## WSiC2 [P3m1], (11-20)-oriented surface, 7.7 Å film
DFT (PBEsol) results
electron work function: 4.6 eV

## intermetallic TiFe, (110) thin film, about 8 Å thick
DFT (LDA) results
electron work function: 4.8 eV